[r2SCAN meta-GGA] breyite (CaSiO3) (space group P-1): lattice thermal conductivity in its best direction at 300 K by the Boltzmann equation in r2SCAN = 3.67 W/(m K)
[r2SCAN meta-GGA] ZnInAsSe (space group R3m): lattice thermal conductivity in its best direction at 300 K by the Boltzmann equation in r2SCAN = 9.19 W/(m K)
[r2SCAN+rVV10] Ga4GeSb2Se (space group I-4), temperature: 300: lattice thermal conductivity in its best direction at 300 K by the Boltzmann equation in r2SCAN = 11.08 W/(m K), mean lattice thermal conductivity with one isotope of each element at 300 K by the Boltzmann equation in r2SCAN = 10.72 W/(m K), share of the heat-carrying phonons' scattering that is by four-phonon collisions at 300 K by the Boltzmann equation in r2SCAN = 10.0 %, free path beyond which half of the heat is carried at 300 K by the Boltzmann equation in r2SCAN = 115.1 nm, lattice thermal conductivity along a at 300 K by the Boltzmann equation in r2SCAN = 11.08 W/(m K), lattice thermal conductivity along b at 300 K by the Boltzmann equation in r2SCAN = 11.08 W/(m K)
[r2SCAN+rVV10] CuIn3P2S2 (space group P-4m2): lattice thermal conductivity in its best direction at 300 K by the Boltzmann equation in r2SCAN = 9.85 W/(m K)
[r2SCAN meta-GGA] Ba4Ta2O9 (space group P321), temperature: 300: lattice thermal conductivity in its best direction at 300 K by the Boltzmann equation in r2SCAN = 1.54 W/(m K), mean lattice thermal conductivity with one isotope of each element at 300 K by the Boltzmann equation in r2SCAN = 1.49 W/(m K), share of the heat-carrying phonons' scattering that is by four-phonon collisions at 300 K by the Boltzmann equation in r2SCAN = 8.4 %, free path beyond which half of the heat is carried at 300 K by the Boltzmann equation in r2SCAN = 31.6 nm, lattice thermal conductivity along a at 300 K by the Boltzmann equation in r2SCAN = 1.45 W/(m K), lattice thermal conductivity along b at 300 K by the Boltzmann equation in r2SCAN = 1.45 W/(m K)
[r2SCAN+rVV10] Ba2YGaTe5 (space group Cmc21): lattice thermal conductivity in its best direction at 300 K by the Boltzmann equation in r2SCAN = 2.59 W/(m K), share of the lattice thermal conductivity in r2SCAN with dispersion forces at 300 K that is left in grains of 50 nm = 66.5 %
[r2SCAN+rVV10] Be4Te3Se (space group I-42m), temperature: 300: lattice thermal conductivity in its best direction at 300 K by the Boltzmann equation in r2SCAN = 42.25 W/(m K), mean lattice thermal conductivity with one isotope of each element at 300 K by the Boltzmann equation in r2SCAN = 62.29 W/(m K), share of the heat-carrying phonons' scattering that is by four-phonon collisions at 300 K by the Boltzmann equation in r2SCAN = 6.5 %, free path beyond which half of the heat is carried at 300 K by the Boltzmann equation in r2SCAN = 152.0 nm, lattice thermal conductivity along a at 300 K by the Boltzmann equation in r2SCAN = 42.25 W/(m K), lattice thermal conductivity along b at 300 K by the Boltzmann equation in r2SCAN = 42.25 W/(m K)
[r2SCAN meta-GGA] kesterite-type Cu2ZnSiTe4, temperature: 300: lattice thermal conductivity in its best direction at 300 K by the Boltzmann equation in r2SCAN = 7.93 W/(m K), mean lattice thermal conductivity with one isotope of each element at 300 K by the Boltzmann equation in r2SCAN = 8.07 W/(m K), share of the heat-carrying phonons' scattering that is by four-phonon collisions at 300 K by the Boltzmann equation in r2SCAN = 13.6 %, free path beyond which half of the heat is carried at 300 K by the Boltzmann equation in r2SCAN = 130.9 nm, lattice thermal conductivity along a at 300 K by the Boltzmann equation in r2SCAN = 7.93 W/(m K), lattice thermal conductivity along b at 300 K by the Boltzmann equation in r2SCAN = 7.93 W/(m K)
[r2SCAN meta-GGA] MgZn3Se4 (space group I-42m): lattice thermal conductivity in its best direction at 300 K by the Boltzmann equation in r2SCAN = 12.92 W/(m K), mean lattice thermal conductivity with one isotope of each element at 300 K by the Boltzmann equation in r2SCAN = 13.45 W/(m K), share of the heat-carrying phonons' scattering that is by four-phonon collisions at 300 K by the Boltzmann equation in r2SCAN = 14.8 %, free path beyond which half of the heat is carried at 300 K by the Boltzmann equation in r2SCAN = 161.7 nm, lattice thermal conductivity along a at 300 K by the Boltzmann equation in r2SCAN = 12.92 W/(m K), lattice thermal conductivity along b at 300 K by the Boltzmann equation in r2SCAN = 12.92 W/(m K)